Computed values

We ran revM06 on Cd₂Pb₃S₈Sn₃ [Pmm2, no. 25] (remark: doubtful: it includes the strain energy of another functional's geometry) and found that its mixing energy relative to Pb₅Sn₃S₈ and Cd₅Sn₃S₈ in the Pmm2 structure is 11.31 meV per atom.